First-principles data

Formula	System	Functional	Remark	EB for H relative to H_i 3.9 Å into a-SiO2 (EF at GaN CBM, EB > 0 bound) [eV]
V_O–H complex near the SiO2/polar GaN interface	Ga-face (0001) GaN/a-SiO2 interface 1, 1.2 Å into the SiO2	HSE06	one site in one model; includes a wider rearrangement of the stack; not checked against measurements	0.98